Simulation summary

Crystal & Space group & Case & Theory & Remark & Result \\
\hline
Si$_3$N$_4$ capped with SiO$_2$ & - & N atom (bonded to 2 Si at 1.68 to 1.73 Å with an angle of 121°; 0.0 Å from the defect's centre; 4.4 Å into the amorphous Si3N4 from the interface) at an N dangling bond (backed by two Si) (charge 0; spin moment 1 μB; 4.4 Å into the amorphous Si3N4 from the interface) in a stack & HSE & one small model of the interface & intrinsic-atomic-orbital (IAO) charge of N (ground state) -0.79 e \\
InGaZnO$_4$ (amorphous) & - & Ga atom (bonded to 5 O; 3.28 Å from the defect) at an O vacancy with one H 3.5 Å away (charge -1; as H on metal; the missing O was bonded to 3 In and 1 Zn; the metals nearest to the vacant site are Zn at 1.5 Å, Zn at 1.7 Å, Zn at 1.8 Å, Zn at 2.4 Å and Zn at 3.2 Å) & LAK on r²SCAN geometries & such values missed their lab check; a learned potential made the glass; metals trap two of the electrons, and in HSE06 such forms are almost never as stable as charge +1; includes a lasting rearrangement of the glass & quadrupole coupling C_Q of ⁷¹Ga -19.3 MHz \\
free-standing (101) slab of tetragonal (P42/nmc) Hf$_{0.5}$Zr$_{0.5}$O$_2$ with 6 cation layers & - & indexed on a 3.6 × 3.6 × 5.2 Å cell, Hf and Zr in alternate planes, 1×2 cell, bare, doped with 2 La for Hf and 1 O vacancy per 90 Å² cell, dopants in the second cation layer at the face with the lower vacuum level before doping & r²SCAN+rVV10 & not checked against measurements; the k-mesh can miss a band edge & ionisation energy (face with the higher vacuum level before doping) 7.29 eV; ionisation energy (face with the lower vacuum level before doping) 6.41 eV; electron affinity (face with the higher vacuum level before doping) 3.28 eV; electron affinity (face with the lower vacuum level before doping) 2.40 eV; computed band gap (counting any surface states) 4.01 eV \\
gas-phase dissociative ionization e⁻ + AlCl(NMe2) → AlCl + NMe2⁺ (rearranged) + 2 e⁻ & - & - & PBE0-D3(BJ)//ωB97X-D3(BJ) & not checked against measurements & thermochemical threshold energy at 0 K 7.81 eV \\
H-passivated 4H-SiC(000$\bar{1}$), one H on each outermost C, after 8.1 H per nm² have been taken up & - & surface area of 0.98 nm² per cell & r²SCAN+rVV10 & a rebuilt layer, which a real surface needn't reach; from a provisional projection; on the hexagonally stacked one of this polytype's two terraces & mean H-C ICOHP (added H bonded to 1 C) -9.14 eV; mean H-C bond order ICOBI (added H bonded to 1 C) 0.90 \\
vapor-phase abstraction reaction of (ethylcyclopentadienyl)dicarbonylrhodium with NH$_2$ to Rh(cyclo[C(CHCH$_3$)CHCHCHCH])(CO)$_2$ + NH$_3$ & - & - & ωB97X-D3(BJ) & - & reaction entropy at 298 K and 1 bar 7.9 J/(mol K); zero-point contribution to the reaction enthalpy 2.1 kJ/mol \\
H-substituted Al$_3$Ti(110) (Al-terminated, one Al → H, site depth 5.4 Å) & - & H at the vacancy edge, cost of creating the vacancy included & BEEF-vdW on rescaled rev-vdW-DF2 geometries & the same calculation in rev-vdW-DF2 missed its lab check on pure metals & substitution energy (H taken from gaseous ½ H2, Al returned to solid Al) 2.37 eV \\
indium gallium oxide (amorphous, 1 In per 5 Ga) & - & In atom (bonded to 5 O; 3.10 Å from the defect) at interstitial H (charge -1; as H on metal; nearest metals Ga at 1.6 Å, In at 2.3 Å, Ga at 3.0 Å, In at 3.1 Å and Ga at 3.2 Å) & HSE06 on r²SCAN geometries & such values missed their lab check, which had only other elements; a learned potential made the glass; usually not the lowest form at this charge & quadrupole coupling C_Q of ¹¹⁵In -178 MHz \\
the reaction Ru(C6H6)(chd)* → Ru(cyclo[CH2CHCHCHCHCH])(C6H6)* + H* on Ru(10-11) & - & chd: 1,3-cyclohexadiene & harmonic transition-state theory on r²SCAN+rVV10//rev-vdW-DF2 & the same calculation in rev-vdW-DF2 missed its lab check on barriers; an adsorbate's ring lies on the surface, and has nearly left its metal & log10 of the backward rate constant in s⁻¹ (300 °C, per site at unit coverages) -27.9 \\
alpha-quartz SiO$_2$ & P3$_2$21 & Ge$_{Si}$-F$_{O}$ pair, ground-state configuration in each charge state & DD-r²SCAN & not checked against measurements & lowest principal value of the elastic dipole (positive if it expands the crystal) (charge -1, Fermi level at the valence band top) -1.4 eV; middle principal value of the elastic dipole (positive if it expands the crystal) (charge -1, Fermi level at the valence band top) -0.9 eV; highest principal value of the elastic dipole (positive if it expands the crystal) (charge -1, Fermi level at the valence band top) 5.6 eV \\
InGaZnO4 (R3m) with Ge on 4% of the Zn sites (4.9×10²⁰ cm⁻³) & - & crystal with Ga and Zn in separate layers, periodic array of neutral dopants, at the undoped r2SCAN lattice, no spin-orbit coupling & LAK on r²SCAN geometries & not checked against measurements & band velocity relative to the undoped band's (corrected for the array's band folding, at the Fermi surface) 1.04; spectral weight kept by the unfolded band (at the Fermi surface) 95 %; share of the band on Ge (at the Fermi surface) 0.9 %; share of the band on the replaced atom before doping (at the Fermi surface) 0.3 % \\
Si$_2$Cl$_6$ adsorbate on the silicon-terminated (10$\bar{1}$2) face of NbSi$_2$ already covered by 13.7 additional silicon atoms per square nanometer & - & in-plane cell area 1.53 nm² & rev-vdW-DF2 & the layer has a lower arrangement that the search missed & net Bader charge on the adsorbate -0.07 e; work function change on adsorption -0.09 eV; highest harmonic wavenumber of the adsorbate 587 cm-1 \\
indium zinc oxide (amorphous, 5 In per 1 Zn) & - & O atom (bonded to 3 In and 1 Zn at 2.06 to 2.23 Å), no defects, quench #6 & LAK on r²SCAN geometries & such values missed their lab check; a learned potential made the glass & quadrupole coupling C_Q of ¹⁷O 2.37 MHz \\
hydrogen–oxygen-vacancy complex in the vicinity of the Ge(001)–HfO$_2$ interface & - & 0.4 Å from the upper (001) face of Ge, interface 1, into amorphous HfO$_2$ & HSE & one site in one model; the passivant doesn't stay bonded at the defect & net spin moment (charge state -1) 0.00 μB; length of the H atom's shortest bond, to O (charge state -1) 0.966 Å; intrinsic atomic orbital (IAO) charge of the H atom (charge state -1) 0.39 e \\
polar orthorhombic (Pca21) ZrO2 with Si on 3.12% of the cation sites and Ti on 3.12% of the cation sites & - & stress-free, one quasi-random Zr30SiTiO64 cell, single domain, axis 1 the long one and 3 along the polarization as counted from fluorite & HSE & not checked against measurements; the polar phase is strongly distorted & piezoelectric constant d31 -3.8 pm/V; piezoelectric constant d32 -3.0 pm/V; piezoelectric constant d15 -6.4 pm/V; piezoelectric constant d24 15.3 pm/V \\
Ta & Im-3m & B trapped at a vacancy, B next to 9 Ta & RPBE on rescaled r²SCAN geometries & not checked against measurements & binding energy of interstitial B to the vacancy (positive if they attract, without zero-point energy) 1.03 eV; binding energy of interstitial B to the vacancy (positive if they attract, with zero-point energy from r2SCAN) 1.11 eV \\
hydroxylated wurtzite ZnO(0001), with 5.6 bridging OH per nm² & - & C atom (in C2H5OZn; bonded to 3 H and C) of the adsorbed product of the step O-ZnEt* + N2O → O-Zn(OEt)* + N2 (earlier: ZnEt2 binds at O-H and loses Et as C2H6), coverage 0.92 per nm² & r²SCAN ΔSCF on r²SCAN+rVV10 geometries & not checked against measurements; the slab has an unscreened polarization field; the product may have lower forms & core-level C 1s binding-energy shift (relative to C bonded to 3 H and C in gaseous ZnEt2) -2.42 eV; initial-state part of the C 1s shift (relative to C bonded to 3 H and C in gaseous ZnEt2) -1.02 eV; final-state (screening) part of the C 1s shift (relative to C bonded to 3 H and C in gaseous ZnEt2) -1.40 eV \\
hexagonal Ti$_3$SiC$_2$ & P6$_3$/mmc & scandium diffusion by exchange with a vacancy, Si-site substitutional–vacancy pair, vacancy also on the Si site & optB86b-vdW on r²SCAN geometries & not checked against measurements & solute-vacancy binding energy (positive if they attract) -0.09 eV \\
amorphous phase of La$_2$Si$_2$O$_7$ & - & one H2 molecule & r²SCAN+rVV10 & not checked against measurements; a learned potential made the glass; in some cells a lower path may be missing, or the barrier is only a lower bound for its path, or a structure isn't fully relaxed, or the top is approximate, as no saddle converged & barrier to permeation (highest point of the easiest path through the glass, relative to the free gas, median over 5 cells) 0.97 eV; barrier to permeation with zero-point energy (highest point of the easiest path through the glass, relative to the free gas, median over 5 cells) 1.13 eV; barrier to diffusion (highest point of the easiest path through the glass, relative to the lowest site, median over 5 cells) 1.09 eV; barrier to diffusion with zero-point energy (highest point of the easiest path through the glass, relative to the lowest site, median over 5 cells) 1.12 eV \\
diamond cubic Si & Fd$\bar{3}$m & S$_{Si}$-Au$_{Si}$ pair, charge 0, spin 1/2, about Cs symmetry, nucleus: Au with 3 Si at 2.35 to 2.38 Å and 1 S at 2.77 Å, part of the defect and with the most spin & PBEsol on HSE06 geometries & - & net spin on the atom (in its Voronoi cell) 0.163 electrons \\
cubic GaAs & - & point defect W$_{Ga}$, charge +1, spin 1, about Td symmetry, nucleus: W with 4 As at 2.46 Å, part of the defect and with the most spin & r²SCAN on HSE06 geometries & - & net spin on the atom (in its Voronoi cell) 1.570 electrons \\
atomic N adsorbed on bare diamond(100), with symmetric dimers (2×1) & - & coverage of 0.99 nm⁻² & r²SCAN+rVV10 & - & shortest bond from adsorbate N to surface C 1.45 Å \\
amorphous In-Ga-Zn oxide (In:Ga:Zn = 5:1:6) & - & Zn atom (bonded to 4 O; to 5 O without the defect; 2.46 Å from the defect) at an O vacancy (charge +2; the missing O was bonded to 2 In and 2 Zn; nearest metals In at 2.2 Å, Zn at 2.5 Å, Zn at 2.5 Å, Zn at 2.9 Å and Zn at 3.2 Å) & LAK on r²SCAN geometries & such values missed their lab check; a learned potential made the glass; includes a lasting rearrangement of the glass & quadrupole coupling C_Q of ⁶⁷Zn 18.9 MHz \\
amorphous Ga-Zn oxide (Ga:Zn = 1:5) & - & Zn atom (bonded to 4 O; 3.38 Å from the defect) at an O vacancy holding one H (charge +1; as H on metal; the missing O was bonded to 2 Ga and 1 Zn; nearest metals Ga at 1.9 Å, Ga at 2.0 Å, Zn at 2.6 Å, Zn at 3.0 Å and Zn at 3.4 Å) & HSE06 on r²SCAN geometries & such values missed their lab check; a learned potential made the glass & quadrupole coupling C_Q of ⁶⁷Zn 19.8 MHz \\
amorphous phase of GeSe$_2$ & - & one He atom, single-cell bottleneck, center-to-nearest-atom distance 2.58 Å in the pristine glass, closest approach 2.72 Å between He and Se, evaluated at the transition state & r²SCAN+rVV10 & a learned potential made the glass & Bader charge of He -0.04 e; largest displacement of an atom of the glass 0.28 Å; strain energy of the glass 0.07 eV \\
the gas-phase protolysis NbHCl4 + H2 → NbH2Cl3 + HCl & - & - & transition-state theory with Eckart tunneling on ωB97M-V//ωB97X-D3(BJ) & this method missed its lab check on rates & log10 of the reaction probability per collision (100 °C, high-pressure limit) -20.6; log10 of the reaction probability per collision (200 °C, high-pressure limit) -16.9; log10 of the reaction probability per collision (300 °C, high-pressure limit) -14.5; log10 of the reaction probability per collision (400 °C, high-pressure limit) -12.8 \\
gallium zinc oxide (amorphous, 2 Ga per 1 Zn) & - & Ga atom (neighbours O at 1.85, 1.91, 1.96 and 2.14 Å; nearest metal Ga at 2.79 Å; 1.73 Å from the defect) with the most spin in its sphere at an O vacancy (charge +1; the missing O was bonded to 2 Ga and 1 Zn; nearest metals Ga at 1.7 Å, Zn at 2.3 Å, Ga at 3.1 Å, Ga at 3.3 Å and Ga at 3.4 Å) & LAK on r²SCAN geometries & not checked against measurements; a learned potential made the glass; it may ionize in a larger cell; the isotropic part lacks core polarization; this form is never the stable one in HSE06 & isotropic ⁶⁹Ga hyperfine coupling 2962 MHz; principal ⁶⁹Ga hyperfine value (smallest in size) 2898 MHz; principal ⁶⁹Ga hyperfine value (middle in size) 2899 MHz; principal ⁶⁹Ga hyperfine value (largest in size) 3090 MHz \\
Cl on O's site in amorphous In-Zn oxide (In:Zn = 1:5) & - & mean over sites & HISS & a learned potential made the glass; not checked against measurements; a lower hop is often missed; one hop doesn't show how mobile it is; the sites that gave a value needn't be typical & lowest single-hop barrier (charge +1, Cl moves to another place) 1.33 eV \\
aqueous conversion of [Fe(C6H6O7)(H2O)3] (octahedral, quintet, ligand bound by 1 alcohol OH and 2 carboxyl O, protonated at carboxyl O and coordinated alcohol O) to [Fe(C6H6O7)(H2O)4] (octahedral, quintet, ligand bound by 1 alcohol OH and 1 carboxyl O, protonated at carboxyl O and coordinated alcohol O) & - & balanced by liquid water; ligand, in any protonation state: citrate & ωB97M-V/SMD//B3LYP-D4 with 12 explicit outer waters and a learned potential's vibrations & not checked against measurements; unsure by about 10 kJ/mol & standard Gibbs energy change at 25 °C 2.0 kJ/mol \\
gaseous CuCl(PMe3) & - & name: chloro(trimethylphosphine)copper & G0W0@ωB97X-D3(BJ)//ωB97X-D3(BJ) & not checked against measurements & binding energy of occupied level 1 (counted from the highest, with levels of like energy grouped) 8.8 eV; binding energy of occupied level 2 (counted from the highest, with levels of like energy grouped) 9.0 eV; binding energy of occupied level 3 (counted from the highest, with levels of like energy grouped) 9.7 eV; binding energy of occupied level 4 (counted from the highest, with levels of like energy grouped) 10.3 eV; binding energy of occupied level 5 (counted from the highest, with levels of like energy grouped) 10.3 eV; binding energy of occupied level 6 (counted from the highest, with levels of like energy grouped) 12.1 eV \\
gaseous Sc(MeCp)2 & - & name: bis(methylcyclopentadienyl)scandium & G0W0@ωB97X-D3(BJ)//ωB97X-D3(BJ) & not checked against measurements & binding energy of occupied level 13 (counted from the highest, with levels of like energy grouped) 16.4 eV; binding energy of occupied level 14 (counted from the highest, with levels of like energy grouped) 17.3 eV; binding energy of occupied level 15 (counted from the highest, with levels of like energy grouped) 17.7 eV; binding energy of occupied level 16 (counted from the highest, with levels of like energy grouped) 21.1 eV; binding energy of occupied level 17 (counted from the highest, with levels of like energy grouped) 22.0 eV; binding energy of occupied level 18 (counted from the highest, with levels of like energy grouped) 23.6 eV \\
hexagonal La$_2$O$_3$ & P$\bar{3}$m1 & point defect Bi$_{La}$ & r²SCAN with HSE06 band edges & - & zero phonon line (hole capture at charge -2) 3.69 eV; relaxation energy (hole capture at charge -2) 1.08 eV; mean phonon energy (hole capture at charge -2) 35 meV; lower bound on the Huang Rhys factor (hole capture at charge -2) 30.5; classical barrier to nonradiative capture (hole capture at charge -2) 1.57 eV; emission width at 300 K (hole capture at charge -2) 0.60 eV \\